Within r2SCAN+D3(BJ), neutral antisite Te on the Ti sublattice (Te<sub>Ti</sub>) in a sheet of GeTiTe<sub>3</sub> (supercell size: 30 atoms, reference: pure elements) (remark: doubtful: it includes the strain energy of another functional's geometry) is found to have an energy of formation of 2.1 eV.
A 2D sheet of In<sub>2</sub>Te<sub>3</sub> [C2/m] (2-layer slab) was studied in HISS, where its calculated minimum direct band gap equals 1.663 eV. In the lab, bulk In2Te3 (F-43m) shows a smallest direct gap of 1.14 eV (298 K).
La3B2N4 [Immm] was studied in DFT (r2SCAN), where its calculated band gap equals 0.0 eV.
Within DFT (r2SCAN), a neutral vacant O site (Vac<sub>O</sub>) (next to 1 Co and 2 Rh) in CoRh<sub>2</sub>IrO<sub>8</sub> [Cmmm] (24-atom simulation cell) is found to have a density of states within about 0.4 eV of the Fermi energy of 0.554 states/eV per atom.
Al<sub>4</sub>GaPAs<sub>4</sub> (0 1 0) [Imm2] (10.0-Å-thick slab) was studied in DFT (r2SCAN), where its E<sub>vac</sub> − E<sub>VBM</sub> equals 5.6 eV.
Within PET-OMat-S (machine-learned potential), Y6Au5Sn [Cmmm] (remark: without LO-TO splitting) is found to have a highest phonon wavenumber at q = 0 (without LO–TO splitting) of 165 1/cm.
Within DFT (PBEsol), Ge substituting for O (next to 2 Cu and 1 Mo) in CuMoO4-III [P-1] (1 in 16) (remark: not the ground state) is found to have a density of states within about 0.4 eV of the Fermi energy of 0.206 states/eV per atom, a net μ<sub>spin</sub> per cell of 0.000 μ_B and a highest spin moment of any atom of 0.000 μ_B.
Ti on the Nb site (Ti<sub>Nb</sub>) in Mo<sub>2</sub>Nb<sub>2</sub>C<sub>3</sub> [C2/m] (1 in every 8 substituted) was studied in DFT (PBEsol), where its substitution energy equals -0.8 eV.